Simulation summary

film of aluminum arsenate (0001) (P3<sub>1</sub>21) on disilicon dinitride oxide (010) (Cmc2<sub>1</sub>) | r2SCAN+rVV10 with HSE06 band edges | valence offset (film less substrate) -1.90 eV | conduction offset (film less substrate) -2.32 eV
film of silicon nitride (10-10) (P31c) on potassium fluoride (100) (Fm-3m) | r2SCAN+rVV10 with HSE06 band edges | valence offset (film less substrate) 2.95 eV | conduction offset (film less substrate) 0.69 eV
film of HZO(001) (P-1) [baddeleyite (001)] on aluminum phosphate (10-10) (P3<sub>1</sub>21) | r2SCAN+rVV10 with HSE06 band edges | valence offset (film less substrate) 2.80 eV | conduction offset (film less substrate) 0.33 eV
crystalline PtZn on top of a-ZrO<sub>2</sub>, with 4.5 interfacial O atoms per nm² | r2SCAN with HSE06 band edges (remark: a learned potential made the glass; doubtful) | hole barrier 2.714 eV
titanium trialuminide (001) (I4/mmm) deposited on Bi<sub>2</sub>TeO<sub>6</sub>(010) (Cmce) | r2SCAN+rVV10 | shortest distance across 1.76 Å | interface dipole -1.77 eV
PtCoO<sub>2</sub>(0001) (R-3m) deposited on Sr<sub>3</sub>SiO(010) (Pnma) | r2SCAN+rVV10 (remark: this method failed a lab check: work of separation) | work of separation 2.72 J/m²
Lu<sub>2</sub>WO<sub>6</sub>(101) (P2/c) deposited on TcP<sub>3</sub>(100) (Pnma) | r2SCAN+rVV10 | work of separation 1.29 J/m² | shortest distance across 1.64 Å | interface dipole -0.53 eV
dinickel silicide (100)/molybdenum(110) interface | r2SCAN+rVV10 | work of separation 4.32 J/m² | work of adhesion (at most twice the metal's surface energy) 4.32 J/m² | contact angle 74 degrees | spacing 1.79 Å
tungsten digermanide contact on germanium(111) | r2SCAN with HSE06 band edges | electron barrier 0.64 eV | hole barrier 0.01 eV
Y<sub>2</sub>BiO<sub>2</sub>(001) (I4/mmm) deposited on lead selenide (100) (Fm-3m) | r2SCAN+rVV10 (remark: this method failed a lab check: work of separation) | work of separation 1.76 J/m²
Cmcm ScGe2(010) on Fd-3m C(100) | r2SCAN+rVV10 | shortest distance across 1.99 Å
Ge_Ga at the NiAl(001)/GaAs(001) interface, 1.56×10¹⁴ per cm² | HSE06 (remark: the reference site may not be converged; an idealized interface; the same calculation in r2SCAN failed its lab check on Si and Ge) | segregation energy (from the interior of GaAs) -0.78 eV
Ni(001) on AlN(11−20) (wurtzite structure) | r2SCAN+rVV10 (remark: this method failed its lab check) | work of separation 2.51 J/m² | work of adhesion (at most twice the metal's surface energy) 2.51 J/m² | contact angle 98 degrees
Ni2Si on Si(110), with segregated Ge | r2SCAN | interface energy 1.04 J/m²
tungsten carbide (11-20) (P-6m2) on BaAgSb(0001) (P6<sub>3</sub>/mmc) | r2SCAN+rVV10 with HSE06 band edges (remark: this method failed a lab check: a barrier's change between two metals on one substrate) | electron barrier 0.78 eV | hole barrier -0.43 eV
P63/mmc Cr2AlC(0001) on P63/mmc Ti3Al(0001) | r2SCAN+rVV10 | work of separation 5.47 J/m² | shortest distance across 2.70 Å | contact potential 0.32 eV